Computed values

TiPt4Zn3 (space group Pmma, No. 51) / r2SCAN / theoretical density 14.66 g/cm3 / energy relative to competing phases 12 meV atom⁻¹ / cohesive energy 4.74 eV/atom / D(EF) 0.28 per eV per atom
Y6Ir5 (space group Immm, No. 71) / r2SCAN+rVV10 / modulus of rigidity (G) 49 GPa / Young's modulus (Y) 128 GPa